First-principles data

At the r²SCAN level, Sr2YScCu4Zn4 (C2/m) shows a mean density of states in a window of roughly ±0.4 eV centred on EF of 0.707 states/eV per atom.
At the BLYP level, CoN2 (P21/c) (on the lattice of IrN2) shows a mean density of states in a window of roughly ±0.4 eV centred on EF of 0.658 states/eV per atom, a spin polarisation of the electronic states near the Fermi level of -33.14 % and a largest local magnetic moment (spin contribution) of 0.769 μ_B.
According to r²SCAN, Nb3VSi2Sn2 (P-6m2) (remark: doubtful) has a mean density of states in a window of roughly ±0.4 eV centred on EF of 0.415 states/eV per atom.
According to GGA-PBEsol, the calcium vanadium oxide Ca3V2O7 (I4/mmm) (on the lattice of Sr3V2O7) has a mean density of states in a window of roughly ±0.4 eV centred on EF of 0.324 states/eV per atom, a spin polarisation of the electronic states near the Fermi level of 3.30 % and a largest local magnetic moment (spin contribution) of 0.076 μ_B.
At the GFN1-xTB (tight binding) level, MoSi3C4 (Fmm2) (Amm2 order) shows a mean density of states in a window of roughly ±0.4 eV centred on EF of 0.691 states/eV per atom and a ΔE relative to the Pmm2 configuration of 144.2 meV per atom.
According to SOGGA11, Sr2Fe3O5 (Cmmm) (no spin) has a mean density of states in a window of roughly ±0.4 eV centred on EF of 1.285 states/eV per atom.
According to rev-vdW-DF2, the tungsten tin sulfide WSnS4 (Pmmn) has a mean density of states in a window of roughly ±0.4 eV centred on EF of 0.374 states/eV per atom.
According to GGA-PBEsol, the strontium lanthanum vanadium oxide SrLaVO4 (Cmcm) has a mean density of states in a window of roughly ±0.4 eV centred on EF of 0.335 states/eV per atom, a spin polarisation of the electronic states near the Fermi level of 53.73 %, a largest local magnetic moment (spin contribution) of 1.270 μ_B and an energy difference ΔE with respect to the Cmmm phase of -2.72 meV per atom.
At the r²SCAN level, CrMoSi2C4 (P3m1) shows a mean density of states in a window of roughly ±0.4 eV centred on EF of 0.224 states/eV per atom, a spin polarisation of the electronic states near the Fermi level of 8.30 % and a largest local magnetic moment (spin contribution) of 2.184 μ_B.
According to LDA, W3TaS2Se4Te2 (P3m1) has a mean density of states in a window of roughly ±0.4 eV centred on EF of 0.271 states/eV per atom.
At the GGA-PBEsol level, Mo15Co intermetallic (Pm-3m) (+1.5% uniaxial strain along [111]) shows a mean density of states in a window of roughly ±0.4 eV centred on EF of 0.802 states/eV per atom, a spin polarisation of the electronic states near the Fermi level of -3.69 %, a largest local magnetic moment (spin contribution) of 1.248 μ_B, an energy difference ΔE with respect to the unstrained lattice of 2.818 meV per atom and a σ_uniaxial (tensile > 0) of 4.047 GPa.
At the GGA-PBEsol level, Zr4Pt7Ge6 (Im-3m) shows a mean density of states in a window of roughly ±0.4 eV centred on EF of 0.728 states/eV per atom.
At the r2SCAN+rVV10 level, La2Co2ZnCd intermetallic (P-3m1) (remark: doubtful: a missing or small moment may come from starting with too little spin, or none) shows a mean density of states in a window of roughly ±0.4 eV centred on EF of 0.941 states/eV per atom.
At the MS-PBEl level, niobium diboride (NbB2) (P6_3/mmc) (on the lattice of WB2) shows a mean density of states in a window of roughly ±0.4 eV centred on EF of 0.116 states/eV per atom.
According to rMS-RPBEl, the tungsten vanadium tin telluride W2VSnTe8 (P3m1) has a mean density of states in a window of roughly ±0.4 eV centred on EF of 0.538 states/eV per atom, a spin polarisation of the electronic states near the Fermi level of 18.36 % and a largest local magnetic moment (spin contribution) of 1.504 μ_B.
At the mTASK level, Ta3ReS6Se2 (Imm2) (-1.5% biaxial strain in the (010) plane) shows a mean density of states in a window of roughly ±0.4 eV centred on EF of 0.298 states/eV per atom.